Simulation summary

formula & case & functional & remark & result \\
\hline
gas-phase reaction Si(OMe)3(OiPr) → Si(OMe)3 + OiPr & - & a collision-limit estimate on ωB97M-V//PBE0-D3(BJ) & not checked against measurements & upper bound on log10(k∞/s⁻¹) at 200 °C -38.5; upper bound on log10(k∞/s⁻¹) at 300 °C -28.3; upper bound on log10(k∞/s⁻¹) at 400 °C -21.1 \\
the gas-phase reaction HfF4(NH2Me) → HfF4 + MeNH2 & - & a collision-limit estimate on PBE0-D3(BJ) & not checked against measurements & upper bound on log10(k∞/s⁻¹) at 200 °C 5.9; upper bound on log10(k∞/s⁻¹) at 300 °C 7.9; upper bound on log10(k∞/s⁻¹) at 400 °C 9.3 \\
the gas-phase reaction Hf(MeCp)H3 → Hf(MeCp)H2 + H & - & a collision-limit estimate on ωB97M-V//PBE0-D3(BJ) & not checked against measurements & upper bound on log10(k∞/s⁻¹) at 200 °C -19.5; upper bound on log10(k∞/s⁻¹) at 300 °C -13.1; upper bound on log10(k∞/s⁻¹) at 400 °C -8.5 \\
gas-phase reaction GaMe2(NH2) → GaMe(NH2) + Me & - & a collision-limit estimate on r2SCAN-D4//PBE0-D3(BJ) & not checked against measurements & upper bound on log10(k∞/s⁻¹) at 200 °C -14.3; upper bound on log10(k∞/s⁻¹) at 300 °C -8.6; upper bound on log10(k∞/s⁻¹) at 400 °C -4.6 \\
gas-phase reaction Pt(EtCp)Me3 → Pt(EtCp)Me2 + Me & - & a collision-limit estimate on ωB97M(2)//PBE0-D3(BJ) & not checked against measurements & upper bound on log10(k∞/s⁻¹) at 200 °C -6.2; upper bound on log10(k∞/s⁻¹) at 300 °C -1.8; upper bound on log10(k∞/s⁻¹) at 400 °C 1.3 \\
gas-phase reaction Ti(NMe2)(OH)3 → Ti(OH)3 + NMe2 & - & a collision-limit estimate on PBE0-D3(BJ) & not checked against measurements & upper bound on log10(k∞/s⁻¹) at 200 °C -12.0; upper bound on log10(k∞/s⁻¹) at 300 °C -6.6; upper bound on log10(k∞/s⁻¹) at 400 °C -2.8 \\
gas-phase reaction Si(nBu)Cl3 → SiCl3 + nBu & - & a collision-limit estimate on PBE0-D3(BJ) & not checked against measurements & upper bound on log10(k∞/s⁻¹) at 200 °C -20.0; upper bound on log10(k∞/s⁻¹) at 300 °C -12.9; upper bound on log10(k∞/s⁻¹) at 400 °C -7.9 \\
the gas-phase reaction ReO3(NH2) → ReO3 + NH2 & - & a collision-limit estimate on ωB97M-V//PBE0-D3(BJ) & not checked against measurements & upper bound on log10(k∞/s⁻¹) at 200 °C -23.6; upper bound on log10(k∞/s⁻¹) at 300 °C -16.4; upper bound on log10(k∞/s⁻¹) at 400 °C -11.3 \\
the gas-phase reaction TiCl4(SMe2) → TiCl4 + Me2S & - & a collision-limit estimate on ωB97M-V//PBE0-D3(BJ) & not checked against measurements; at the collision or kT/h limit & upper bound on log10(k∞/s⁻¹) at 300 °C 13.1 \\
gas-phase reaction [GaH2F]2 → 2 GaH2F & - & a collision-limit estimate on PBE0-D3(BJ) & not checked against measurements & upper bound on log10(k∞/s⁻¹) at 200 °C 1.4; upper bound on log10(k∞/s⁻¹) at 300 °C 4.3; upper bound on log10(k∞/s⁻¹) at 400 °C 6.3 \\
gas-phase reaction [GaH2(NEtMe)]2 → 2 GaH2(NEtMe) & - & a collision-limit estimate on CCSD(T)//PBE0-D3(BJ) & not checked against measurements & upper bound on log10(k∞/s⁻¹) at 200 °C -0.9; upper bound on log10(k∞/s⁻¹) at 300 °C 2.9; upper bound on log10(k∞/s⁻¹) at 400 °C 5.5 \\
gas-phase reaction SiF2 → SiF + F & - & a collision-limit estimate on ωB97M(2)//PBE0-D3(BJ) & not checked against measurements & upper bound on log10(k∞/s⁻¹) at 200 °C -54.2; upper bound on log10(k∞/s⁻¹) at 300 °C -41.9; upper bound on log10(k∞/s⁻¹) at 400 °C -33.2 \\
gas-phase reaction CrCp(CO)2(NO) → CrCp(CO)2 + NO & - & a collision-limit estimate on ωB97M-V//PBE0-D3(BJ) & not checked against measurements; unsure, as CCSD(T) disagrees & upper bound on log10(k∞/s⁻¹) at 200 °C -3.0; upper bound on log10(k∞/s⁻¹) at 300 °C 1.0; upper bound on log10(k∞/s⁻¹) at 400 °C 3.7 \\
gas-phase reaction Y(C5Me5)3 → Y(C5Me5)2 + C5Me5 & - & a collision-limit estimate on ωB97M(2)//PBE0-D3(BJ) & not checked against measurements & upper bound on log10(k∞/s⁻¹) at 200 °C -1.2; upper bound on log10(k∞/s⁻¹) at 300 °C 3.1; upper bound on log10(k∞/s⁻¹) at 400 °C 6.2 \\
the gas-phase reaction Hf(NMe2)3(OtBu) → Hf(NMe2)3 + OtBu & - & a collision-limit estimate on ωB97M(2)//PBE0-D3(BJ) & not checked against measurements & upper bound on log10(k∞/s⁻¹) at 200 °C -38.7; upper bound on log10(k∞/s⁻¹) at 300 °C -28.6; upper bound on log10(k∞/s⁻¹) at 400 °C -21.4 \\
gas-phase reaction Ir(hfac)3 → Ir(hfac)2 + hfac & hfac: hexafluoroacetylacetonato & a collision-limit estimate on ωB97M-V//PBE0-D3(BJ) & not checked against measurements & upper bound on log10(k∞/s⁻¹) at 200 °C -14.6; upper bound on log10(k∞/s⁻¹) at 300 °C -8.1; upper bound on log10(k∞/s⁻¹) at 400 °C -3.6 \\